DFT results

Calculations on the defect chalcopyrite zinc gallium selenide(102) surface (I-4) with band alignment in G0W0 (on r²SCAN's bands) yield an ionisation energy by G0W0 of 7.17 eV and an electron affinity by G0W0 of 4.22 eV.
With DFT (r2SCAN), we obtain for interstitial H in GdNi4As2 (P42/mnm) a binding energy of one added H atom of 0.05 eV, a volume that one added H atom takes up of 3.7 Å³ and a change of the cell's net moment with one H atom added of 0.00 μB.
With PBEsol, we obtain for AlN: AlN with 1 B, 1 Sc and 1 H added, and 2 Al removed, in charge state −1, structure 1d6cd0 an energy from the start of -1.72 eV.
Calculations on tetragonal PrRu₂P₂ (I4/mmm) with DFT-LDA yield a volume of 15.9 Å³/atom.
Calculations on the monoclinic lithium platinate(131) surface (C2/m) with DFT (r2SCAN) yield a surface energy of 1.39 J/m2.
With DFT (PBEsol), we obtain for Hf3WC4 (Pm-3m) a volume of 11.6 Å³/atom.
Calculations on the (0001) surface of Mg2Rh2PdSn4 (P3m1) with DFT (r2SCAN) yield an adsorption energy of H by r2SCAN of -0.03 eV, an adsorption energy of CO by r2SCAN of -1.00 eV and an adsorption energy of H less that of CO by r2SCAN of 0.96 eV.
Calculations on SiC: 4H-SiC with 1 O added, and 2 C and 1 Si removed, in charge state +2, structure 3b013c with DFT (r2SCAN) yield an energy from the start of -3.16 eV.
With DFT (r2SCAN), we obtain for monoclinic KVO₃·H₂O (P2₁/m) a density of 2.52 g/cm³ and a cohesive energy of 4.64 eV/atom.
Calculations on SiEt3(OMe), 120 °C with PBE-D3 yield a saddle energy on oxide of 0.85 eV, a reaction energy on oxide of -0.32 eV and a log10 of the selectivity for oxide of 3.55.
With PBE perturbation theory, we obtain for SiO₂ (ATO framework) with 6 NH linkages a refractive index of 1.502.
Calculations on HfO2: monoclinic HfO2 with 1 N and 1 Si added, and 1 O removed, in charge state +2, structure 67a237 with PBEsol yield an energy from the start of -0.05 eV.
Calculations on triclinic GdIBrCl (P-1) with r²SCAN+rVV10 yield a volume of 37.0 Å³/atom.
Calculations on cubic perovskite cesium calcium chloride with hybrid DFT (HSE06) yield a computed least direct gap of 7.07 eV.
With r²SCAN+rVV10, we obtain for CdBeSiSe4 (I-4) a density of 4.71 g/cm³, an energy above competing phases of 21 meV/atom and a cohesive energy of 3.66 eV/atom.
With DFT (r2SCAN), we obtain for the (0001) surface of CuS (P-3m1) a work function of 5.66 eV.